r2SCAN+rVV10 gives an O atom (bonded to N) of gaseous tricarbonyl(nitrosyl)cobalt (Co(CO)3(NO)) (single molecule in vacuum) an O–N bond length of 1.15 Å.

r2SCAN+rVV10 predicts that an O atom (bonded to N) of intact adsorbed N2O on amorphous HfO2 with 6.7 OH groups/nm² (areal coverage of 0.84 per square nanometer) (remark: one small patch, and a learned potential made the glass) has an O–N bond length of 1.18 Å and a Δz above the uppermost heavy atom of the adsorbate-free surface of -0.5 Å.

r2SCAN+rVV10 predicts that a surface O atom (bonded to N of the adsorbate; 1.1 Å above the adsorbate-free surface's top heavy atom) beside reacted NF3 (split into NO (with O from the slab, with no bond to the surface) and 3 × F (on Al)) on amorphous Al2O3 with 7.2 F per nm² (coverage 0.90 per nm²) (remark: one small patch, and a learned potential made the glass; the surface is metastable, as it has a lower form; other products may be lower) has a length of the O-N bond to the adsorbed species of 1.08 Å.

HSE06 at r2SCAN's lattice predicts that the oxygen interstitial in w-AlN (defect charge 0, Cs point symmetry) has an O–N bond length at the defect of 1.443 Å.

r2SCAN+rVV10 gives an O atom (bonded to N) of intact adsorbed NO on 0.25 ML O(hcp)/Ru(0001)-(2×2) (areal coverage of 0.99 per square nanometer) an O–N bond length of 1.16 Å and a Δz above the uppermost heavy atom of the adsorbate-free surface of 2.0 Å.

r2SCAN+rVV10 gives an O atom (in C3CoNO4; bonded to N, and to Si of the surface) of reacted Co(CO)3(NO) (inserted into a surface Si-Si bond) on H/Si(100)-(2×1) (1 ML, one H per dimer atom) (areal coverage of 0.85 per square nanometer) (remark: other products may be lower) an O–N bond length of 1.44 Å, an oxygen–silicon bond distance to the surface of 1.69 Å and a Δz above the uppermost heavy atom of the adsorbate-free surface of 0.8 Å.

r2SCAN+rVV10 gives an O atom (bonded to N) of gaseous nitrosyl fluoride (FNO) (single molecule in vacuum) an O–N bond length of 1.13 Å.